Task: estimate the r2SCAN result for the (101) face of YRh4ZnIn2 intermetallic (space group P4/mmm) (top layer half a layer of YZn, then Rh).
Answer: work function φ 3.39 eV

Q: What does r2SCAN give for the (311) surface of Ti8CN7 (space group Fm-3m) (ending in half a plane of Ti over 4 N)?
A: The work function φ is 2.59 eV.

Task: estimate the r2SCAN result for the (001) face of calcium copper germanide CaCu2Ge2 (space group I4/mmm) (top layer Ge, then 2 Cu).
Answer: work function φ 4.60 eV

Task: estimate the r2SCAN result for the (111) face of G-phase Ti6Ni7Al16 (top layer 3 Ti, then 3 Al).
Answer: work function φ 4.31 eV

Q: What does r2SCAN give for the (111) face of Fe3Ir intermetallic (space group Fm-3m) (top layer half a layer of Fe, then Fe and Ir)?
A: The work function φ is 3.99 eV.

Task: estimate the r2SCAN result for the (100) surface of Sc4PdAg3 (space group P4/mmm) (ending in half a plane of Sc over PdAg3).
Answer: work function φ 3.18 eV

Q: What does r2SCAN give for the (100) face of magnesium platinum phosphide MgPt5P (space group P4/mmm) (top layer MgPt2, then Pt3P)?
A: The work function φ is 4.56 eV.

Task: estimate the r2SCAN result for the (100) surface of Mg2AgSn (space group P4/mmm) (ending in half a plane of Mg over AgSn).
Answer: work function φ 3.67 eV

Task: estimate the r2SCAN result for the (010) surface of TaNi3 (space group Pmmn) (ending in half a plane of Ni over TaNi).
Answer: work function φ 4.50 eV

Task: estimate the r2SCAN result for the (100) face of CaLaCuAl7 intermetallic (space group P4mm) (top layer LaCuAl3, then CaAl4).
Answer: work function φ 3.92 eV

Q: What does r2SCAN give for the (001) face of MAB phase manganese aluminum boride (space group Cmmm) (top layer AlB2, then 2 Mn)?
A: The work function φ is 4.95 eV.

Task: estimate the r2SCAN result for the (001) face of Zr8C3N2 (space group C2/m) (top layer 4 Zr, then C2N2).
Answer: work function φ 4.53 eV

Task: estimate the r2SCAN result for the (110) surface of cubic perovskite BaNbO3 (space group Pm-3m) (ending in 2 O over BaNbO).
Answer: work function φ 4.88 eV

Task: estimate the r2SCAN result for the (011) face of lutetium cobalt carbide LuCoC2 (space group Amm2) (top layer Lu, then C).
Answer: work function φ 1.93 eV

Q: What does r2SCAN give for the (101) face of Ca2Ir3PdGa4 intermetallic (space group P-4m2) (top layer 2 Ca, then IrGa)?
A: The work function φ is 2.57 eV.

Task: estimate the r2SCAN result for the (111) face of Cu3Au-type Mn3Rh (top layer Mn3Rh, then Mn3Rh).
Answer: work function φ 4.58 eV